DFT results

Formula, Space group, System, Functional, Remark, Distance between the Rh-Rh neighbours that the load stretches most (at 0% tensile strain) [Å], Distance between the Rh-Rh neighbours that the load stretches most (at 1% tensile strain) [Å], Distance between the Rh-Rh neighbours that the load stretches most (at 2.5% tensile strain) [Å], Distance between the Rh-Rh neighbours that the load stretches most (at 5% tensile strain) [Å], Distance between the Rh-Rh neighbours that the load stretches most (at 7.5% tensile strain) [Å]
cubic elemental rhodium, No. 225, "tensile loading in the [211] direction, uniaxial stress state", r2SCAN meta-GGA, "run without spin, though a magnetic state lies lower at the highest stress", 2.687, 2.705, 2.733, 2.781, 2.829